First-principles data

| compound | case | theory | remark | result |
|---|---|---|---|---|
| m-ZrO2 (-111) slab in vacuum (P21/c, 5 cation layers) | O adatoms bound as peroxide, 4 per 44 Å² on each surface | one-shot HSE06 on r2SCAN+rVV10 orbitals and geometries | not checked against measurements; the k-mesh can miss a band edge | ionisation energy (mean of both faces) 8.29 eV; electron affinity (mean of both faces) 4.13 eV; calculated band gap (counting any surface states) 4.15 eV |
| antipolar Pbca HfO2 (011) slab in vacuum (8 cation layers) | 3 adsorbed H2O per face per 72 Å² surface unit cell, indices based on a 10.0 × 5.2 × 5.0 Å unit cell | r2SCAN+rVV10 | the same calculation in HSE06 missed its lab check; sensitive to the arrangement of H; the k-mesh can miss a band edge | ionisation energy (from the bulk band edge, mean of both faces) 6.89 eV |
| antipolar Pbca Hf0.5Zr0.5O2 (010) slab in vacuum (6 cation layers) | uncapped, strained +3% along both in-plane axes, Hf and Zr each occupying every other cation plane, face indexed on a 10.0 × 5.2 × 5.1 Å lattice | one-shot HSE06 on r2SCAN+rVV10 orbitals and geometries | not checked against measurements; it may have no barrier to the lower form; only metastable; the k-mesh can miss a band edge | ionisation energy (face with the higher vacuum level) 9.01 eV; ionisation energy (face with the lower vacuum level) 8.60 eV; electron affinity (face with the higher vacuum level) 4.02 eV; electron affinity (face with the lower vacuum level) 3.61 eV; calculated band gap (counting any surface states) 4.99 eV |